First-principles data

Crystal, Space group, System, Method, Remark, Result
infinite-layer CuO₂Sr, -, "Sc incorporated on the Sr sublattice, substituted fraction x = 1/8", TM, -, density of states within about 0.4 eV of the Fermi energy 0.175 states/eV per atom
RhCo2Ni3Al6, Amm2, "neutral Al-on-Ni antisite (site 2 of 3), 24-atom cell", r2SCAN+rVV10, "doubtful: the cells may be in different spin or electronic states, so their differences needn't come from the stated change", density of states within about 0.4 eV of the Fermi energy 0.359 states/eV per atom
Pd₂Si, P31m, -, optB86b-vdW, -, density of states within about 0.4 eV of the Fermi energy 0.229 states/eV per atom
As₃In₆P₂Sb, P3m1, "neutral missing In atom (site 4 of 6), supercell of 36 atoms", BEEF-vdW, -, density of states within about 0.4 eV of the Fermi energy 0.392 states/eV per atom
Co₃GaHf₃, Cmcm, -, r2SCAN meta-GGA, -, density of states within about 0.4 eV of the Fermi energy 0.740 states/eV per atom
MgCu4Bi, F-43m, "Sn substituting for Bi, 1 in 4", r2SCAN meta-GGA, -, density of states within about 0.4 eV of the Fermi energy 0.286 states/eV per atom
ZrTi2MoN2, P2/m, -, HSE06 hybrid DFT, -, density of states within about 0.4 eV of the Fermi energy 0.333 states/eV per atom
La2Pd4BiSb3, P-4m2, "Au substituting for Pd (site 2 of 3), 1 in 16", BEEF-vdW, -, density of states within about 0.4 eV of the Fermi energy 0.453 states/eV per atom
AuGaZr₄, P4/mcc, "neutral Ga self-interstitial, supercell of 24 atoms", DFT (PBEsol), -, density of states within about 0.4 eV of the Fermi energy 0.992 states/eV per atom
BaCaO₆Ta₂, P4/mmm, "neutral missing O atom (2-fold site), supercell of 30 atoms", r2SCAN+rVV10, -, density of states within about 0.4 eV of the Fermi energy 0.230 states/eV per atom
Ag₂NbPd₉, P4/mmm, "Li incorporated on the Ag sublattice, substituted fraction x = 1/4", HSE06 hybrid DFT, -, density of states within about 0.4 eV of the Fermi energy 0.509 states/eV per atom
La₄Ni₃O₈, I4/mmm, "Si incorporated on the Ni sublattice (site 1 of 2), substituted fraction x = 1/6", r2SCAN meta-GGA, -, density of states within about 0.4 eV of the Fermi energy 0.093 states/eV per atom; spin polarization near the Fermi level -0.11 %; net spin magnetization integrated over the cell 5.435 μ_B; maximum spin magnetic moment on a single atom 1.292 μ_B
Mn₂NPY, Cmcm, "La incorporated on the Y sublattice, substituted fraction x = 1/6", HSE06 hybrid DFT, -, density of states within about 0.4 eV of the Fermi energy 0.331 states/eV per atom; spin polarization near the Fermi level 1.97 %; net spin magnetization integrated over the cell 35.33 μ_B; maximum spin magnetic moment on a single atom 2.693 μ_B
CrMnRh6, P-6m2, -, DFT (PBEsol), doubtful, density of states within about 0.4 eV of the Fermi energy 1.111 states/eV per atom; spin polarization near the Fermi level 16.09 %; maximum spin magnetic moment on a single atom 2.657 μ_B
Ag₃CuLa₂Sn₄, P-4m2, "neutral Ag-on-Sn antisite (site 2 of 3), supercell of 30 atoms", r2SCAN+SOC, -, density of states within about 0.4 eV of the Fermi energy 0.371 states/eV per atom
Al₄CoCuNi₂, P4mm, "neutral missing Ni atom (site 2 of 2), supercell of 32 atoms", r2SCAN meta-GGA, -, density of states within about 0.4 eV of the Fermi energy 0.309 states/eV per atom; spin polarization near the Fermi level 6.08 %; net spin magnetization integrated over the cell 2.738 μ_B; maximum spin magnetic moment on a single atom 0.846 μ_B
PtSeTe, C2/m, -, rVV10, -, density of states within about 0.4 eV of the Fermi energy 0.371 states/eV per atom
TiTaN, P3m1, "P substituting for N, 1 in 9", r2SCAN+D3(BJ)-ATM, -, density of states within about 0.4 eV of the Fermi energy 0.320 states/eV per atom
GeNiPd, P4/nmm, "Mg incorporated on the Pd sublattice, substituted fraction x = 1/8", HSE06 hybrid DFT, -, density of states within about 0.4 eV of the Fermi energy 0.305 states/eV per atom
Co₂IrTaV, Cmmm, -, rSCAN, -, density of states within about 0.4 eV of the Fermi energy 0.870 states/eV per atom
TiNiCu4Al2, Pmmm, "Ge substituting for Al (next to 2 Al, 8 Cu and 2 Ti), under +1% of biaxial strain in the (010) plane ({100} on the underlying tetragonal axes), 12.5% Ge", HSE06 hybrid DFT, -, density of states within about 0.4 eV of the Fermi energy 0.408 states/eV per atom
Ag₃La₄Pd, P4/mmm, "Cd incorporated on the Pd sublattice, substituted fraction x = 1/4", HSE12, -, density of states within about 0.4 eV of the Fermi energy 0.619 states/eV per atom
Mg₂ScY₃, P4/mmm, "neutral missing Y atom (next to 8 Mg and 6 Y), supercell of 54 atoms", r2SCAN meta-GGA, -, density of states within about 0.4 eV of the Fermi energy 1.259 states/eV per atom
WMoCu2Al8, P312, "neutral Mo-on-Cu antisite (next to 9 Al and 3 W), 36-atom cell", r2SCAN+SOC, -, density of states within about 0.4 eV of the Fermi energy 0.444 states/eV per atom
CdCu₂Yb₅, I4/mcm, -, HSE03, -, density of states within about 0.4 eV of the Fermi energy 0.523 states/eV per atom
As₂Ba₂MnNNi, P1, -, r2SCAN meta-GGA, doubtful, density of states within about 0.4 eV of the Fermi energy 0.294 states/eV per atom; spin polarization near the Fermi level 83.36 %; maximum spin magnetic moment on a single atom 2.937 μ_B
Al₂NiTi₆, P-62m, "neutral missing Ti atom (14-fold site), supercell of 27 atoms", EV93, -, density of states within about 0.4 eV of the Fermi energy 1.165 states/eV per atom
AuNi₈, I4/mmm, "neutral missing Ni atom (next to 2 Au and 10 Ni), supercell of 27 atoms", r2SCAN meta-GGA, -, density of states within about 0.4 eV of the Fermi energy 1.090 states/eV per atom; spin polarization near the Fermi level -73.16 %; net spin magnetization integrated over the cell 17.42 μ_B; maximum spin magnetic moment on a single atom 0.867 μ_B
Ag₂CoSc₃, Cmmm, -, r2SCAN+rVV10, -, density of states within about 0.4 eV of the Fermi energy 0.705 states/eV per atom
Ni₉Sc₂Ti, P4/mmm, -, r2SCAN meta-GGA, -, density of states within about 0.4 eV of the Fermi energy 0.833 states/eV per atom
anti-ThCr2Si2-type BiLa₂O₂, -, "Ag incorporated on the Bi sublattice, substituted fraction x = 1/5", HSE06 hybrid DFT, -, density of states within about 0.4 eV of the Fermi energy 0.177 states/eV per atom
AuBi₆Pd, R-3, "neutral missing Au atom, supercell of 32 atoms", r2SCAN meta-GGA, -, density of states within about 0.4 eV of the Fermi energy 0.492 states/eV per atom